{"compound": "Nb3TiO8", "space_group": "P2/m, No. 10", "method": "DFT-PBEsol", "ΔH_f [eV per atom]": -2.78}
{"compound": "ZnSnTe2", "space_group": "Cm, No. 8", "method": "DFT-r2SCAN", "remark": "doubtful: it includes the strain energy of another functional's geometry", "ΔH_f [eV per atom]": -0.25}
{"compound": "TiP-type zirconium monoarsenide", "method": "WC", "ΔH_f [eV per atom]": -1.23}
{"compound": "Sn2Ge5Te7", "space_group": "C2/m, No. 12", "method": "DFT (LDA)", "ΔH_f [eV per atom]": -0.14}
{"compound": "CuCo", "space_group": "C2/m, No. 12", "method": "MACE-MPA-0 (machine-learned potential)", "ΔH_f [eV per atom]": 0.14}
{"compound": "TaWMoP3", "space_group": "R3", "method": "DFT-PBE", "ΔH_f [eV per atom]": -0.66}
{"compound": "SnAs2CSe5", "space_group": "P3m1, No. 156", "method": "DFT (LDA)", "ΔH_f [eV per atom]": 0.42}
{"compound": "PdPt2IrSi4", "space_group": "Pm, No. 6", "method": "LAK", "remark": "doubtful: it includes the strain energy of another functional's geometry", "ΔH_f [eV per atom]": -0.58}
{"compound": "VTi2Se3Te3", "space_group": "P3m1, No. 156", "method": "PBE+D3(BJ)", "ΔH_f [eV per atom]": -0.77}
{"compound": "RuCo2Si6", "space_group": "P-3m1, No. 164", "method": "DFT-PBEsol", "remark": "doubtful: it includes the strain energy of another functional's geometry", "ΔH_f [eV per atom]": -0.48}
{"compound": "GaAlN2", "space_group": "Pm", "method": "PET-OMAD-S (machine-learned potential)", "ΔH_f [eV per atom]": -0.77}
{"compound": "TiPt3Se4Te4", "space_group": "P3m1", "method": "rVV10", "remark": "doubtful: it includes the strain energy of another functional's geometry", "ΔH_f [eV per atom]": -0.36}